Calculated properties

Crystal, Symmetry, System, Theory, Cd magnetic moment [Bohr magnetons]
nickel, "Fm-3m, #225", "solute element Cd at the (100)-oriented free surface, unreconstructed vicinal (9 -1 1) surface, steps along [011], terrace width 11.0 Å, one Cd per 7.3 Å of step length, Cd adatom attached to the step", r2SCAN+rVV10 on rescaled PBEsol geometries, 0.0